Relaxed structures from a DFT study of I on As's site in In3AlAs4 (P-43m)

They can include metastable forms and reference structures, such as a clean host or a free molecule. Learned potentials proposed many of the starting structures, and made any amorphous part.

A periodic cell (Al6As23IIn18, charge +2), relaxed in r2SCAN+rVV10 with forces of up to 0.10 eV/Å left:
48
Lattice="-5.9727 -5.9727 5.9727 -5.9727 5.9727 5.9727 -5.9727 0 -11.9455" pbc="T T T"
As -7.429 1.372 -7.388
As -10.488 4.504 -7.428
In -8.703 -2.755 -6.205
Al -11.94 0.004 -5.963
In -8.981 2.946 -5.957
Al -5.929 0.027 -5.944
I -10.502 -4.531 -4.534
As -7.336 -1.396 -4.489
As -10.505 1.394 -4.535
As -4.519 1.431 -4.522
As -13.404 4.504 -4.506
In -8.939 0.021 -2.975
In -2.983 -0.025 -2.997
In -11.919 2.952 -3.009
In -5.949 2.971 -2.974
In -12.176 -2.751 -2.738
As -13.341 1.374 -1.453
As -10.453 -1.395 -1.372
As -4.524 -1.429 -1.42
As -7.39 1.432 -1.428
As -10.546 4.505 -1.405
In -8.942 -3.005 0.045
Al -11.897 0.027 0.048
Al -5.979 -0.02 -0.012
In -8.939 2.967 0.015
As -13.341 -1.474 1.385
As -7.391 -1.433 1.436
As -4.573 1.426 1.413
As -7.397 4.534 1.431
As -10.469 1.425 1.462
In -3.031 0.019 2.948
In -5.97 -3.013 2.952
In -8.929 -0.019 3.006
In -11.879 2.976 2.995
In -5.988 2.965 2.976
In -14.678 -0.234 3.222
As -7.428 -4.524 4.517
As -10.509 -1.43 4.538
As -4.578 -1.428 4.515
As -7.388 1.417 4.553
As -13.312 1.471 4.59
Al -6.167 5.774 5.786
In -9.001 -3.011 5.968
Al -11.922 -0.026 5.993
In -8.96 2.964 5.957
As -7.438 -1.428 7.368
As -10.511 1.428 7.39
In -8.987 0.014 8.934

A periodic cell (Al6As23IIn18), relaxed in r2SCAN+rVV10:
48
Lattice="-5.9727 -5.9727 5.9727 -5.9727 5.9727 5.9727 -5.9727 0 -11.9455" pbc="T T T"
As -7.447 1.401 -7.396
In -8.722 -2.788 -6.176
Al -11.933 0.025 -5.952
Al -5.965 0.009 -5.963
In -8.996 2.983 -5.986
I -10.409 -4.642 -4.455
As -7.354 -1.389 -4.501
As -10.501 1.417 -4.527
As -4.526 1.418 -4.542
In -8.931 0.003 -2.963
In -2.96 -0.003 -2.998
In -11.956 2.984 -3.018
In -12.127 -2.791 -2.777
As -13.355 1.384 -1.48
As -10.644 4.577 -1.468
As -7.385 -4.396 -1.426
As -10.465 -1.393 -1.386
As -4.511 -1.404 -1.44
As -7.399 1.44 -1.431
Al -11.921 0.003 0.009
Al -5.998 -0.021 -0.032
In -9.034 3.013 -0.034
In -8.944 -2.968 0.054
As -13.397 -1.406 1.289
As -1.465 -1.448 1.413
As -10.496 1.407 1.447
As -4.572 1.426 1.407
As -7.428 4.539 1.413
As -7.396 -1.405 1.464
In -11.973 -2.964 2.912
In -5.945 -2.995 2.947
In -3.011 0.018 2.942
In -6.023 2.971 2.95
In -8.952 -0.01 3.028
In -11.881 3.005 2.983
In -14.096 -0.849 3.806
As -7.401 -4.498 4.524
As -10.536 -1.432 4.528
As -4.56 -1.415 4.529
As -4.571 4.516 4.503
As -7.395 1.431 4.564
Al -6.107 5.862 5.837
Al -12.011 0.019 5.913
In -9.002 -2.991 5.954
In -8.988 2.966 5.957
As -7.423 -1.426 7.373
As -10.531 1.405 7.376
In -9.001 0.007 8.937

A periodic cell (Al6As23IIn18, charge -2), relaxed in r2SCAN+rVV10 with forces of up to 0.12 eV/Å left:
48
Lattice="-5.9727 -5.9727 5.9727 -5.9727 5.9727 5.9727 -5.9727 0 -11.9455" pbc="T T T"
As -7.507 1.466 -7.421
As -10.317 -1.586 -7.193
Al -5.992 0.055 -6.101
Al -11.893 -0.129 -5.907
In -8.963 3.053 -5.909
In -8.559 -3.221 -5.519
I -11.318 -4.559 -5.444
As -10.516 1.443 -4.542
As -13.159 -1.619 -4.358
As -7.199 -1.269 -4.435
In -3.317 0.001 -3.285
In -14.827 -0.084 -2.991
In -8.919 0.08 -2.982
In -11.862 3.06 -2.972
In -5.926 -2.965 -2.857
In -11.439 -3.294 -2.614
As -10.412 4.809 -1.637
As -13.301 1.448 -1.468
As -4.478 -1.409 -1.378
As -7.38 1.506 -1.418
As -10.385 -1.266 -1.276
In -9.058 3.088 -0.134
Al -5.961 0.021 -0.016
In -8.812 -2.876 0.095
Al -11.965 0.038 0.06
As -10.684 -4.332 1.262
As -4.511 1.406 1.382
As -10.521 1.52 1.436
As -7.483 4.498 1.432
As -13.571 -1.172 1.523
As -7.271 -1.368 1.555
In -15.045 0.985 2.787
In -6.022 2.849 2.918
In -12.061 -2.818 2.96
In -3.067 -0.051 3.024
In -8.984 0.035 2.983
In -5.891 -3.015 3.14
As -7.736 -4.606 4.207
As -4.592 4.415 4.415
As -10.485 -1.436 4.585
As -7.381 1.338 4.601
As -13.282 1.453 4.702
Al -6.573 5.505 5.396
In -8.838 -2.988 6.01
In -9.021 2.833 6.018
Al -11.932 -0.061 6.054
As -7.522 4.431 7.395
As -10.527 1.335 7.506

A periodic cell (Al6As23IIn18, charge -2, atomic moments summing to 1 μB), relaxed in r2SCAN+rVV10:
48
Lattice="-5.9727 -5.9727 5.9727 -5.9727 5.9727 5.9727 -5.9727 0 -11.9455" pbc="T T T"
In -8.836 0.066 -8.933
As -7.145 1.632 -7.666
Al -5.93 0.144 -6.076
In -8.904 2.87 -6.102
In -9.355 -2.777 -5.497
As -7.378 -1.196 -4.623
As -10.527 1.469 -4.553
In -11.462 -2.771 -3.396
In -6.017 -2.807 -3.094
In -2.898 0.031 -2.957
In -14.932 0.103 -2.899
In -8.922 0.103 -2.944
In -12.069 2.888 -2.938
As -7.428 -4.34 -1.479
As -4.56 -1.368 -1.471
As -10.566 -1.232 -1.392
As -7.378 1.538 -1.393
As -10.603 4.448 -1.366
As -13.634 1.628 -1.19
In -9.002 -2.817 -0.026
Al -5.974 0.043 -0.034
Al -12.065 0.107 0.011
In -9.079 2.923 0.104
As -13.291 -1.564 1.335
As -10.377 -4.548 1.383
As -7.389 -1.358 1.433
As -4.474 1.385 1.371
As -7.445 4.541 1.387
I -16.416 0.255 1.512
As -10.604 1.394 1.537
In -5.978 2.923 2.813
In -11.825 -3.041 2.924
In -5.917 -2.901 2.982
In -8.961 0.004 3.03
In -14.234 -0.731 3.662
As -4.548 4.398 4.38
As -4.535 -1.292 4.523
As -7.45 1.536 4.495
As -7.34 -4.48 4.584
As -10.523 -1.427 4.552
Al -6.209 5.585 5.734
Al -12.065 0.036 5.871
Al -6.026 0.107 5.92
In -9.155 2.912 5.946
In -8.928 -2.906 6.03
As -7.42 -1.275 7.414
As -10.63 1.364 7.414
As -7.576 4.378 7.378

A periodic cell (Al6As23IIn18, charge -4), relaxed in r2SCAN+rVV10:
48
Lattice="-5.9727 -5.9727 5.9727 -5.9727 5.9727 5.9727 -5.9727 0 -11.9455" pbc="T T T"
In -8.844 0.031 -8.897
As -7.097 1.62 -7.712
As -10.459 -1.366 -7.348
Al -5.845 0.172 -6.107
In -8.852 2.826 -6.147
In -9.245 -2.902 -5.374
As -7.355 -1.086 -4.674
As -10.507 1.499 -4.573
As -13.327 -1.28 -4.465
In -11.379 -2.836 -3.334
In -6.076 -2.696 -3.078
In -2.879 0.03 -2.928
In -8.914 0.137 -2.944
In -12.102 2.832 -2.939
As -7.561 -4.256 -1.604
As -4.553 -1.343 -1.443
As -10.576 -1.157 -1.359
As -7.366 1.569 -1.38
As -10.603 4.413 -1.392
As -13.672 1.618 -1.184
In -8.938 -2.699 -0.04
Al -12.094 0.118 0.05
Al -5.947 0.087 -0.015
In -9.13 2.897 0.153
As -10.283 -4.515 1.348
As -13.308 -1.581 1.327
As -4.44 1.405 1.395
As -7.469 4.507 1.425
As -7.338 -1.291 1.478
I -16.439 0.137 1.541
As -10.663 1.409 1.617
In -5.982 2.91 2.838
In -11.779 -3.049 2.886
In -5.878 -2.907 2.991
In -8.972 0.008 3.065
In -14.094 -0.903 3.803
As -4.52 4.382 4.367
As -7.438 1.516 4.537
As -7.294 -4.505 4.607
As -10.484 -1.476 4.577
Al -12.24 -0.049 5.696
Al -6.198 5.532 5.738
Al -5.99 0.08 5.947
In -9.203 2.87 5.963
In -8.839 -2.895 6.063
As -10.757 1.303 7.329
As -7.608 4.342 7.374
In -8.998 0.138 8.983

A periodic cell (Al6As23IIn18, charge -3, atomic moments summing to 0.6 μB), relaxed in r2SCAN+rVV10:
48
Lattice="-5.9727 -5.9727 5.9727 -5.9727 5.9727 5.9727 -5.9727 0 -11.9455" pbc="T T T"
In -8.823 0.046 -8.927
As -7.115 1.618 -7.681
As -10.491 -1.317 -7.405
Al -5.877 0.136 -6.101
In -8.866 2.861 -6.114
In -9.324 -2.797 -5.464
As -7.363 -1.153 -4.646
As -10.514 1.477 -4.561
As -13.363 -1.277 -4.487
In -11.419 -2.766 -3.354
In -6.049 -2.743 -3.055
In -2.872 0.035 -2.944
In -8.901 0.122 -2.939
In -12.071 2.873 -2.922
As -7.517 -4.284 -1.562
As -4.536 -1.344 -1.456
As -10.565 -1.177 -1.369
As -7.367 1.555 -1.375
As -10.583 4.434 -1.394
As -13.664 1.615 -1.197
In -8.96 -2.754 -0.042
Al -12.098 0.104 0.039
Al -5.96 0.056 -0.021
In -9.12 2.902 0.151
As -13.304 -1.576 1.341
As -10.32 -4.545 1.353
As -4.453 1.392 1.392
As -7.451 4.5 1.434
As -7.368 -1.329 1.467
I -16.395 0.228 1.544
As -10.652 1.394 1.593
In -11.784 -3.059 2.9
In -5.978 2.902 2.853
In -5.891 -2.92 2.972
In -8.971 -0.001 3.056
In -14.063 -0.904 3.821
As -4.53 4.385 4.387
As -7.449 1.515 4.531
As -7.297 -4.496 4.603
As -10.479 -1.477 4.569
Al -12.203 -0.062 5.734
Al -6.171 5.578 5.763
Al -6.011 0.089 5.94
In -9.178 2.889 5.962
In -8.868 -2.915 6.052
As -10.717 1.311 7.34
As -7.575 4.353 7.378
In -9.011 0.123 9.007

A periodic cell (Al6As23IIn18, charge -1, atomic moments summing to 0.5 μB), relaxed in r2SCAN+rVV10 with forces of up to 0.11 eV/Å left:
48
Lattice="-5.9727 -5.9727 5.9727 -5.9727 5.9727 5.9727 -5.9727 0 -11.9455" pbc="T T T"
As -7.48 1.466 -7.417
As -10.358 -1.549 -7.233
Al -5.998 0.042 -6.075
Al -11.9 -0.096 -5.913
In -8.956 3.074 -5.909
In -8.667 -3.117 -5.654
I -11.248 -4.71 -5.305
As -10.509 1.449 -4.543
As -13.187 -1.58 -4.383
As -7.237 -1.318 -4.432
In -3.286 0.016 -3.259
In -14.829 -0.06 -2.972
In -8.927 0.074 -2.986
In -11.869 3.079 -2.992
In -5.92 -2.989 -2.87
In -11.556 -3.137 -2.678
As -10.426 4.801 -1.61
As -4.483 -1.416 -1.399
As -13.292 1.453 -1.446
As -7.377 1.495 -1.435
As -10.368 -1.278 -1.262
In -9.018 3.09 -0.132
Al -5.965 0.004 -0.027
In -8.814 -2.924 0.094
Al -11.95 0.045 0.076
As -10.689 -4.349 1.286
As -4.52 1.397 1.377
As -10.493 1.522 1.429
As -7.474 4.506 1.442
As -7.288 -1.384 1.537
As -13.56 -1.159 1.531
In -15.052 0.882 2.892
In -6.018 2.851 2.912
In -12.051 -2.807 2.974
In -8.966 0.034 2.98
In -3.046 -0.034 3.003
In -5.898 -3.012 3.107
As -7.698 -4.59 4.234
As -4.582 4.416 4.404
As -10.467 -1.433 4.584
As -7.38 1.352 4.595
As -13.241 1.437 4.719
Al -6.574 5.489 5.373
In -8.855 -2.999 6.01
In -9.038 2.831 6.002
Al -11.906 -0.077 6.072
As -7.536 4.425 7.377
As -10.516 1.334 7.511

A periodic cell (Al6As23IIn18, charge +1, atomic moments summing to 0.4 μB), relaxed in r2SCAN+rVV10:
48
Lattice="-5.9727 -5.9727 5.9727 -5.9727 5.9727 5.9727 -5.9727 0 -11.9455" pbc="T T T"
As -7.429 1.345 -7.39
In -8.542 -2.593 -6.371
In -8.972 2.938 -5.97
Al -5.951 -0.005 -5.94
I -10.48 -4.478 -4.551
As -10.507 1.392 -4.536
As -4.526 1.432 -4.538
As -13.392 4.501 -4.52
As -7.324 -1.4 -4.448
In -8.941 0.015 -2.971
In -2.999 -0.023 -2.998
In -11.939 2.943 -3.001
In -5.947 2.972 -2.978
In -12.277 -2.649 -2.645
As -13.342 1.332 -1.462
As -10.427 -1.402 -1.361
As -4.532 -1.424 -1.407
As -7.39 1.442 -1.423
As -10.557 4.492 -1.4
In -8.921 -3.017 0.045
Al -11.9 0 0.035
Al -5.974 0.001 -0.001
In -8.941 2.968 0.022
As -13.35 -1.476 1.391
As -7.384 -1.431 1.437
As -4.555 1.426 1.426
As -7.4 4.549 1.427
As -10.486 1.425 1.459
In -5.98 -3.02 2.961
In -8.934 -0.016 3.001
In -3.031 -0.031 2.962
In -11.883 2.961 3.021
In -6 2.97 2.962
In -14.705 -0.257 3.218
As -7.421 -4.556 4.517
As -10.506 -1.432 4.54
As -4.618 -1.423 4.525
As -7.402 1.436 4.543
As -4.536 4.489 4.526
As -13.319 1.438 4.586
Al -6.124 5.796 5.828
In -8.993 -3.031 5.946
Al -11.912 -0.015 5.999
Al -5.981 0.021 5.974
In -8.969 2.968 5.963
As -7.437 -1.432 7.33
As -10.502 1.422 7.411
In -8.982 -0.044 8.937

A periodic cell (Al6As23IIn18, charge +1, atomic moments summing to 0.4 μB), relaxed in r2SCAN+rVV10:
48
Lattice="-5.9727 -5.9727 5.9727 -5.9727 5.9727 5.9727 -5.9727 0 -11.9455" pbc="T T T"
As -7.441 1.397 -7.394
In -8.726 -2.775 -6.187
Al -11.944 0.016 -5.963
Al -5.96 0.027 -5.952
In -9.007 2.967 -5.982
I -10.432 -4.612 -4.474
As -7.353 -1.394 -4.499
As -10.506 1.402 -4.534
As -4.521 1.421 -4.534
In -8.934 0.012 -2.969
In -2.967 -0.017 -2.999
In -11.945 2.972 -3.034
In -12.147 -2.776 -2.775
As -13.343 1.391 -1.465
As -10.465 -1.395 -1.389
As -4.525 -1.41 -1.434
As -7.4 1.448 -1.433
As -10.618 4.519 -1.416
In -8.956 -2.981 0.049
Al -11.909 0.022 0.019
Al -5.992 -0.008 -0.023
In -8.993 2.986 -0.006
As -13.354 -1.46 1.316
As -1.464 -1.451 1.424
As -7.398 -1.414 1.444
As -4.568 1.418 1.414
As -7.411 4.545 1.404
As -10.485 1.409 1.459
In -5.963 -2.998 2.947
In -6.012 2.967 2.945
In -11.947 -2.985 2.951
In -8.942 -0.018 3.024
In -3.014 0.009 2.951
In -11.88 2.995 2.978
In -14.34 -0.595 3.566
As -7.416 -4.508 4.518
As -10.536 -1.428 4.534
As -4.573 -1.419 4.523
As -4.56 4.511 4.503
As -7.394 1.432 4.553
As -13.306 1.537 4.599
Al -6.127 5.838 5.817
In -9.013 -3.005 5.956
Al -11.939 0.016 5.977
In -8.981 2.969 5.951
As -7.434 -1.43 7.363
As -10.499 1.423 7.408
In -8.978 -0.001 8.952

A periodic cell (Al12As47IIn36, charge +2), relaxed in r2SCAN+rVV10:
96
Lattice="5.9727 11.9455 5.9727 5.9727 5.9727 -11.9455 -5.9727 11.9455 -5.9727" pbc="T T T"
As 1.388 16.447 -13.36
In 2.995 14.905 -11.928
Al 0.008 17.924 -11.924
In 2.978 20.891 -11.895
As 4.501 10.533 -10.557
As 1.415 13.364 -10.53
As -1.436 16.486 -10.532
As 4.539 16.487 -10.522
As 1.421 19.336 -10.499
As 4.543 22.46 -10.51
As 7.392 25.281 -10.524
In 2.957 11.967 -8.953
In 0.016 14.94 -8.988
In 5.959 14.933 -8.958
In 2.99 17.907 -8.953
In 5.964 20.894 -8.958
In 2.977 23.882 -8.958
In 5.968 26.831 -8.985
In 5.722 9.219 -8.699
As 4.501 7.361 -7.385
As 1.413 10.513 -7.408
As -1.413 13.334 -7.444
As 4.542 13.366 -7.406
As 1.426 16.479 -7.405
As 7.392 16.483 -7.405
As 4.538 19.341 -7.405
As 10.478 19.36 -7.438
As 1.424 22.455 -7.406
As 7.391 22.456 -7.406
As 4.536 25.312 -7.407
As 7.45 10.568 -7.346
In -2.727 15.192 -6.223
In 2.957 8.967 -5.956
Al 0.021 11.951 -5.965
In 2.993 14.931 -5.983
In 8.919 14.898 -5.988
Al 0.032 17.94 -5.987
Al 5.954 17.902 -5.985
In 2.99 20.907 -5.988
In 8.91 20.879 -5.974
Al 5.963 23.882 -5.984
Al 5.96 11.967 -5.941
As 1.414 7.391 -4.557
As -1.415 10.475 -4.585
As 1.447 13.363 -4.553
As 1.45 19.346 -4.558
As 4.539 22.463 -4.554
As 4.541 10.506 -4.548
I -4.549 13.38 -4.549
As 7.387 13.373 -4.522
As -1.373 16.541 -4.497
As 4.539 16.483 -4.549
As 10.474 16.451 -4.532
As 7.36 19.343 -4.55
In 2.991 5.994 -3.016
In 0.017 8.932 -2.979
In 5.963 8.958 -2.981
In 2.993 11.934 -2.984
In 0.052 14.918 -2.997
In 5.957 14.934 -2.983
In 2.987 17.91 -2.997
In 8.909 17.92 -3.012
In -0.016 20.871 -3.027
In 5.947 20.908 -2.987
In 2.959 23.893 -3.035
In -2.735 11.704 -2.735
As 1.388 4.56 -1.471
As 1.439 22.423 -1.471
As -1.435 7.387 -1.434
As 4.539 7.393 -1.432
As 1.424 10.513 -1.435
As -1.376 13.42 -1.377
As 4.54 13.368 -1.434
As 1.436 16.487 -1.43
As 7.39 16.49 -1.432
As -1.428 19.346 -1.428
As 4.536 19.339 -1.435
Al 0.008 5.993 0.008
In 2.988 8.96 -0.015
Al 0.028 11.931 0.027
Al 5.961 11.929 -0.019
In 2.988 14.921 -0.009
In 8.957 14.935 -0.024
Al -0.014 17.893 -0.013
Al 5.959 17.909 -0.009
In 2.959 20.857 -0.003
As 1.421 7.418 1.421
As 4.54 10.511 1.418
As 1.428 13.382 1.429
As 7.394 13.37 1.389
As 4.538 16.484 1.42
In 5.97 14.906 2.939
In 2.975 6.017 2.974
In 2.957 11.922 2.957
In 2.985 17.896 2.986
Al 5.762 11.734 5.763

A periodic cell (Al6As23IIn18, charge +1, net moment 1 μB), relaxed in HSE06:
48
Lattice="-5.9727 -5.9727 5.9727 -5.9727 5.9727 5.9727 -5.9727 0 -11.9455" pbc="T T T"
As -7.434 1.37 -7.396
In -8.416 -2.456 -6.492
In -8.97 2.953 -5.96
Al -5.96 0.001 -5.935
I -10.488 -4.517 -4.594
As -10.508 1.415 -4.535
As -4.521 1.436 -4.531
As -13.399 4.493 -4.515
As -7.331 -1.384 -4.426
In -8.96 0.025 -2.973
In -3 -0.029 -3.001
In -11.947 2.943 -2.98
In -5.947 2.956 -2.96
In -12.201 -2.719 -2.708
As -10.437 -1.413 -1.369
As -4.528 -1.436 -1.413
As -13.354 1.327 -1.448
As -7.401 1.429 -1.418
As -10.549 4.496 -1.398
In -8.928 -3.011 0.049
Al -11.911 -0.01 0.041
Al -5.974 -0.009 0
In -8.943 2.963 0.024
As -13.352 -1.484 1.423
As -7.391 -1.437 1.443
As -4.549 1.423 1.421
As -7.401 4.526 1.442
As -10.489 1.418 1.459
In -5.981 -3.017 2.968
In -8.944 -0.023 3.002
In -3.031 -0.03 2.967
In -11.888 2.96 3.015
In -5.985 2.95 2.972
In -14.733 -0.223 3.201
As -7.429 -4.552 4.516
As -10.503 -1.444 4.545
As -4.626 -1.424 4.528
As -7.413 1.428 4.544
As -4.537 4.487 4.525
As -13.331 1.444 4.582
Al -6.131 5.795 5.83
In -8.983 -3.024 5.964
Al -11.923 -0.027 6
Al -5.982 0.023 5.983
In -8.968 2.962 5.968
As -7.438 -1.434 7.363
As -10.509 1.421 7.412
In -8.992 -0.026 8.948

A periodic cell (Al6As23IIn18, charge -3, net moment 1 μB), relaxed in HSE06:
48
Lattice="-5.9727 -5.9727 5.9727 -5.9727 5.9727 5.9727 -5.9727 0 -11.9455" pbc="T T T"
In -8.832 0.052 -8.932
As -7.128 1.613 -7.675
As -10.49 -1.319 -7.41
Al -5.888 0.134 -6.092
In -8.864 2.866 -6.104
In -9.323 -2.795 -5.471
As -7.365 -1.165 -4.637
As -10.51 1.472 -4.557
As -13.366 -1.282 -4.488
In -11.423 -2.768 -3.351
In -6.047 -2.75 -3.049
In -2.885 0.035 -2.955
In -8.903 0.116 -2.939
In -12.064 2.876 -2.921
As -7.508 -4.284 -1.551
As -4.53 -1.351 -1.452
As -10.561 -1.184 -1.371
As -7.371 1.558 -1.378
As -10.586 4.443 -1.396
As -13.655 1.615 -1.208
In -8.957 -2.756 -0.043
Al -12.089 0.107 0.033
Al -5.965 0.052 -0.026
In -9.112 2.913 0.138
As -13.306 -1.563 1.343
As -10.328 -4.533 1.353
As -4.459 1.397 1.383
As -7.451 4.495 1.437
As -7.369 -1.333 1.472
I -16.396 0.225 1.544
As -10.646 1.406 1.586
In -11.797 -3.051 2.903
In -5.973 2.904 2.86
In -5.895 -2.926 2.978
In -8.973 0.003 3.05
In -14.069 -0.891 3.818
As -4.522 4.388 4.393
As -7.447 1.512 4.529
As -7.307 -4.508 4.595
As -10.475 -1.481 4.561
Al -12.199 -0.071 5.736
Al -6.166 5.58 5.769
Al -6.009 0.085 5.941
In -8.866 -2.918 6.044
In -9.17 2.888 5.968
As -10.71 1.314 7.348
As -7.572 4.358 7.385
In -9.007 0.123 9.005

A periodic cell (Al6As23IIn18, charge -1, net moment 1 μB), relaxed in HSE06:
48
Lattice="-5.9727 -5.9727 5.9727 -5.9727 5.9727 5.9727 -5.9727 0 -11.9455" pbc="T T T"
As -7.475 1.464 -7.412
As -10.37 -1.556 -7.227
Al -5.989 0.042 -6.072
Al -11.904 -0.09 -5.914
In -8.959 3.075 -5.913
In -8.663 -3.106 -5.665
I -11.228 -4.722 -5.303
As -10.507 1.454 -4.54
As -13.177 -1.597 -4.393
As -7.245 -1.311 -4.435
In -3.269 0.016 -3.244
In -14.825 -0.076 -2.979
In -8.928 0.075 -2.979
In -11.879 3.076 -2.993
In -5.92 -2.979 -2.882
In -11.553 -3.139 -2.675
As -10.429 4.789 -1.612
As -4.485 -1.413 -1.4
As -13.299 1.446 -1.449
As -7.383 1.508 -1.434
As -10.378 -1.275 -1.264
In -9.026 3.093 -0.123
Al -5.968 0.01 -0.028
In -8.825 -2.916 0.088
Al -11.958 0.044 0.082
As -10.673 -4.357 1.293
As -4.511 1.39 1.38
As -10.494 1.518 1.434
As -7.472 4.51 1.439
As -7.293 -1.385 1.534
As -13.566 -1.165 1.536
In -15.05 0.874 2.909
In -6.019 2.85 2.901
In -12.049 -2.809 2.964
In -8.966 0.028 2.985
In -3.042 -0.044 3.013
In -5.899 -3.009 3.104
As -7.688 -4.582 4.247
As -4.585 4.41 4.394
As -10.473 -1.437 4.579
As -7.382 1.36 4.586
As -13.237 1.456 4.718
Al -6.566 5.496 5.378
In -8.861 -2.996 6.01
In -9.043 2.832 5.996
Al -11.905 -0.071 6.068
As -7.543 4.424 7.372
As -10.512 1.335 7.516

A periodic cell (Al6As23IIn18, charge +2), relaxed in DD-RSH-CAM:
48
Lattice="-5.9727 -5.9727 5.9727 -5.9727 5.9727 5.9727 -5.9727 0 -11.9455" pbc="T T T"
As -7.428 1.379 -7.387
In -8.701 -2.752 -6.203
Al -11.941 0.006 -5.964
In -8.982 2.952 -5.952
Al -5.928 0.03 -5.949
I -10.51 -4.542 -4.539
As -7.333 -1.393 -4.497
As -10.506 1.395 -4.536
As -4.518 1.43 -4.53
In -8.939 0.015 -2.977
In -2.988 -0.03 -2.998
In -11.914 2.957 -3.011
In -5.942 2.966 -2.974
In -12.173 -2.747 -2.735
As -13.34 1.381 -1.453
As -10.46 -1.39 -1.37
As -4.531 -1.429 -1.418
As -7.391 1.43 -1.429
As -10.539 4.509 -1.402
In -8.942 -3 0.042
Al -11.903 0.031 0.049
Al -5.979 -0.017 -0.011
In -8.939 2.962 0.022
As -13.34 -1.469 1.394
As -7.389 -1.431 1.435
As -4.571 1.423 1.413
As -7.394 4.539 1.427
As -10.477 1.423 1.463
In -3.027 0.015 2.947
In -5.968 -3.008 2.956
In -8.932 -0.024 3.007
In -11.886 2.975 2.994
In -5.991 2.962 2.971
In -14.677 -0.239 3.229
As -7.425 -4.53 4.515
As -10.51 -1.432 4.544
As -4.573 -1.424 4.521
As -4.52 4.504 4.517
As -7.388 1.416 4.552
As -13.314 1.466 4.591
Al -6.171 5.768 5.78
In -8.996 -3.014 5.969
Al -11.918 -0.022 5.995
In -8.964 2.96 5.954
As -7.432 -1.426 7.369
As -10.511 1.428 7.395
As -7.429 4.504 7.431
In -8.986 0.012 8.936

A periodic cell (Al6As23IIn18, charge +1, net moment 1 μB), relaxed in DD-RSH-CAM:
48
Lattice="-5.9727 -5.9727 5.9727 -5.9727 5.9727 5.9727 -5.9727 0 -11.9455" pbc="T T T"
As -7.425 1.344 -7.396
In -8.54 -2.59 -6.367
In -8.967 2.939 -5.972
Al -5.951 -0.003 -5.941
I -10.492 -4.488 -4.56
As -10.508 1.4 -4.538
As -4.528 1.429 -4.536
As -13.388 4.505 -4.519
As -7.322 -1.394 -4.446
In -8.947 0.017 -2.974
In -2.994 -0.022 -2.997
In -11.942 2.942 -2.995
In -5.949 2.971 -2.977
In -12.255 -2.664 -2.657
As -13.348 1.329 -1.456
As -10.427 -1.4 -1.358
As -4.532 -1.424 -1.41
As -7.391 1.434 -1.424
As -10.557 4.498 -1.404
In -8.923 -3.018 0.047
Al -11.903 -0.002 0.036
Al -5.974 -0.001 -0.002
In -8.942 2.967 0.017
As -13.353 -1.473 1.394
As -7.385 -1.428 1.435
As -4.558 1.423 1.424
As -7.398 4.543 1.427
As -10.487 1.42 1.456
In -5.979 -3.019 2.959
In -8.937 -0.017 3.002
In -3.033 -0.033 2.963
In -11.884 2.958 3.018
In -5.993 2.969 2.968
In -14.719 -0.238 3.204
As -7.416 -4.552 4.523
As -10.509 -1.432 4.543
As -4.621 -1.427 4.53
As -7.4 1.43 4.546
As -4.533 4.495 4.531
As -13.321 1.438 4.586
Al -6.121 5.8 5.83
In -8.992 -3.029 5.952
Al -11.915 -0.015 6
Al -5.977 0.021 5.978
In -8.965 2.969 5.964
As -7.43 -1.435 7.333
As -10.502 1.422 7.408
In -8.981 -0.042 8.935

A periodic cell (Al6As23IIn18), relaxed in DD-RSH-CAM:
48
Lattice="-5.9727 -5.9727 5.9727 -5.9727 5.9727 5.9727 -5.9727 0 -11.9455" pbc="T T T"
As -7.438 1.396 -7.4
In -8.733 -2.795 -6.17
Al -11.931 0.031 -5.952
Al -5.965 0.008 -5.96
In -8.989 2.98 -5.984
I -10.411 -4.649 -4.457
As -7.358 -1.392 -4.502
As -10.499 1.42 -4.525
As -4.527 1.417 -4.542
In -8.931 0.004 -2.962
In -2.962 -0.008 -3.004
In -11.958 2.983 -3.016
In -12.118 -2.796 -2.784
As -13.357 1.38 -1.471
As -10.647 4.578 -1.467
As -7.384 -4.396 -1.425
As -10.463 -1.394 -1.387
As -4.507 -1.406 -1.435
As -7.4 1.447 -1.429
Al -11.918 0.002 0.01
Al -6.003 -0.023 -0.038
In -9.034 3.015 -0.035
In -8.945 -2.968 0.056
As -13.395 -1.403 1.289
As -1.46 -1.442 1.415
As -10.497 1.407 1.448
As -4.58 1.42 1.402
As -7.422 4.534 1.407
As -7.393 -1.404 1.465
In -11.973 -2.961 2.915
In -5.947 -2.997 2.95
In -3.013 0.02 2.941
In -8.958 -0.014 3.026
In -11.88 3.008 2.981
In -6.012 2.974 2.954
In -14.113 -0.832 3.791
As -7.408 -4.501 4.524
As -10.541 -1.435 4.532
As -4.565 -1.411 4.53
As -4.563 4.524 4.512
As -7.392 1.427 4.557
Al -6.107 5.868 5.835
Al -12.013 0.018 5.912
In -9.002 -2.991 5.961
In -8.982 2.962 5.959
As -7.418 -1.423 7.371
As -10.532 1.407 7.375
In -8.999 0.012 8.935
